Computed values

huntite-type CeFe3(BO3)4
functional: r2SCAN+U shifted to the HSE06 gap
index of refraction at 589 nm for light polarized perpendicular to the c-axis: 2.00
refractive index at 589 nm for light polarized along c: 1.96

BaPtNpO6 (#149)
functional: r2SCAN shifted to the HSE06 gap
index of refraction at 589 nm for light polarized perpendicular to the c-axis: 2.36
refractive index at 589 nm for light polarized along c: 2.10

BiInS3 (P21/m)
functional: r2SCAN+rVV10 shifted to the HSE06 gap
refractive index n at 21° from [100] (λ = 589 nm): 3.27
real part of the refractive index for E ∥ b at 589 nm: 3.44
refractive index (589 nm, 18° from c): 3.65

CsNa2Tl3Cl6 (#12)
functional: r2SCAN+rVV10 shifted to the HSE06 gap
refractive index n at 47° from [100] (λ = 589 nm): 1.89
real part of the refractive index for E ∥ b at 589 nm: 1.90
refractive index (589 nm, 36° from c): 1.91

calcium pyroniobate (#36)
functional: r2SCAN shifted to the HSE06 gap
real part of the refractive index for E ∥ a at 589 nm: 2.10
real part of the refractive index for E ∥ b at 589 nm: 2.11
refractive index at 589 nm for light polarized along c: 2.13
experiment: Ca2Nb2O7 (P21): refractive index 2.17 (single crystal, greatest principal value); Ca2Nb2O7 (phase not stated): refractive index 1.97 (single crystal, least principal value)

Ti2VTe4 (#8)
functional: r2SCAN shifted to the HSE06 gap
refractive index (589 nm, 56° from c): 2.96
refractive index at 589 nm for light polarized at 35° to b: 2.99
refractive index n at 45° from [100] (λ = 589 nm): 3.27

MgHfSe3 (#36)
functional: r2SCAN+rVV10 shifted to the HSE06 gap
real part of the refractive index for E ∥ a at 589 nm: 3.26
real part of the refractive index for E ∥ b at 589 nm: 2.85
refractive index at 589 nm for light polarized along c: 3.11

C12H10Cl2N2Zn (#2)
functional: r2SCAN+rVV10 shifted to the HSE06 gap
refractive index (589 nm, 46° from c): 1.89
refractive index at 589 nm for light polarized at 46° to b: 2.03
refractive index n at 30° from [100] (λ = 589 nm): 2.18

Ba2AlMoO6 (C2/m)
functional: r2SCAN+U shifted to the HSE06 gap
refractive index n at 41° from [100] (λ = 589 nm): 2.18
refractive index at 589 nm for light polarized at 40° to b: 2.28
refractive index (589 nm, 13° from c): 2.36

C4H10Cl4O2W (#9)
functional: r2SCAN+rVV10 shifted to the HSE06 gap
real part of the refractive index for E ∥ b at 589 nm: 1.67
refractive index (589 nm, 39° from c): 1.71
refractive index n at 40° from [100] (λ = 589 nm): 1.73

ordered Ba0.5Ca0.5F2 (#123)
functional: r2SCAN shifted to the HSE06 gap
index of refraction at 589 nm for light polarized perpendicular to the c-axis: 1.50
refractive index at 589 nm for light polarized along c: 1.51

K2NaTaTe4 (#121)
functional: r2SCAN+rVV10 shifted to the HSE06 gap
index of refraction at 589 nm for light polarized perpendicular to the c-axis: 3.03
refractive index at 589 nm for light polarized along c: 3.10